First-principles data

O substituting for N at the Σ3 (112)[1-10] symmetric tilt grain boundary in rock-salt TiN, segregation site: most compressed N, boundary area per solute atom = 0.88 nm² | DFT (r2SCAN) (remark: not checked against measurements) | segregation energy from a substitutional site in bulk TiN (negative if bound) 0.15 eV